Calculated properties

r²SCANh predicts that In₂Se₅ (space group Cc, No. 9) (-2% uniaxial strain along [100]) has a calculated band gap of 2.01 eV.